According to SevenNet-0 (machine-learned potential), Cr4BC (P4/mbm) (superlattice with a 2 + 2 repeat) has a B_0 of 355 GPa. According to DFT-PBEsol, Y2CuAgO4 (P-3m1) (superlattice with a 2 + 2 repeat) has an E_f of -2.37 eV per atom. According to MACE-MPA-0 (machine-learned potential), CoSeS (Pmn21) has an E_f of -0.32 eV per atom. According to HISS, TaRuGe (Pnma) has a cell volume per atom of 15.1 A^3/atom. At the DFT-PBEsol level, LaPdGaN (P4/nmm) shows an average DOS within approximately ±0.4 eV of the Fermi level of 0.339 states/eV per atom. At the DFT-r2SCAN level, Mn4Al2InGa (P4/mmm) (superlattice with a 1 + 1 repeat) shows a net magnetization of 1.63 μB/atom. At the rSCAN level, AgSb (Pmma) (remark: doubtful) shows a reflectance (589 nm) of 75.42 %, an index of refraction at 589 nm of 2.015 and an extinction coefficient at 589 nm of 4.869. At the PET-OMat-S+D3(BJ) (machine-learned potential) level, Cs6TeSe5 (P31m) shows a shear modulus (VRH average) of 5.59 GPa, a Hill Young's modulus E_H of 14.70 GPa, an elastic stiffness constant C11 of 24.27 GPa, an elastic stiffness constant C12 of 14.80 GPa, an elastic stiffness constant C13 of 8.30 GPa and an elastic stiffness constant C33 of 14.46 GPa.